Simulation summary

Q: What does transition-state theory on HSE06-D3(BJ)//r2SCAN+rVV10 give for the reaction O-H* + Hf(NMe2)4 → O-Hf(NMe2)3* + HNMe2 (Hf(NMe2)4 = tetrakis(dimethylamido)hafnium) at a full inhibitor layer of trimethoxy(propyl)silane (bound by Si(nPr)(OMe)3 + H* → SiC5H13O2* + CH4O; 2.3 per nm²) on hydroxylated monoclinic ZrO2(-111), with 4.5 bridging OH per nm² (1.33 nm² cell, gas at 10 Pa) (remark: not checked against measurements; from a constrained structure, not a true saddle; with estimated vibrations)?
A: The Arrhenius activation energy of the reaction from the adsorbed state at 250 °C is 3.85 eV, the log10[k(250 °C)/s⁻¹] for the adsorbed precursor state reacting is -30.0 and the log10 γ (γ = reaction probability per collision) at 250 °C is -42.9.

Task: estimate the transition-state theory on optB88-vdW//r2SCAN+rVV10 result for the reaction phenol → OPh* + H* (by O-H scission) on bare W(110) surface (1.13 nm² slab cell, gas phase at 10 Pa) (remark: r2SCAN+rVV10 missed its lab check on sticking probabilities).
Answer: Arrhenius activation energy of the reaction from the adsorbed state at 250 °C 0.20 eV, log10[k(250 °C)/s⁻¹] for the adsorbed precursor state reacting 11.1, log10 of the reverse rate constant in s⁻¹ at 250 °C -0.5 and log10 γ (γ = reaction probability per collision) at 250 °C 0.0

Task: estimate the transition-state theory on r2SCAN+rVV10 result for the reaction [C2H3O2]* + WCl5 → Cl* + [C2H3O2]WCl4* at a full inhibitor layer of acetic acid (bound by AcOH + OH* → C2H3O2* + H2O; 5.4 per nm²) on amorphous Al<sub>2</sub>O<sub>3</sub> with 7.2 OH/nm² (1.11 nm² slab cell, gas phase at 10 Pa) (remark: not checked against measurements; from a constrained structure, not a true saddle; one patch of a glass that a learned potential made; the reference layer relaxed to a lower form; the slab has a lower form; with estimated vibrations).
Answer: Arrhenius activation energy of the reaction from the adsorbed state at 400 °C 2.42 eV, log10(A / s⁻¹) for the reaction from the adsorbed state at 400 °C 13.2, log10[k(400 °C)/s⁻¹] for the adsorbed precursor state reacting -4.9 and log10 of the forward turnover frequency in s⁻¹ at 400 °C, neglecting the reverse reaction -9.4

Q: What does transition-state theory on rev-vdW-DF2//r2SCAN+rVV10 give for the reaction Mo(C6H6)2 → C12H11Mo* + H* (by C-H scission) at a full inhibitor layer of acetic acid (bound by AcOH → C2H3O* + O* + ½ H2; 3.9 per nm²) on bare Mo(110) surface (1.54 nm² slab cell, gas phase at 10 Pa) (remark: not checked against measurements; the top may be a constrained point on the way into the layer; with estimated vibrations)?
A: The Arrhenius activation energy of the reaction from the adsorbed state at 250 °C is 2.30 eV, the log10[k(250 °C)/s⁻¹] for the adsorbed precursor state reacting is -10.4 and the log10 of the reverse rate constant in s⁻¹ at 250 °C is 8.0.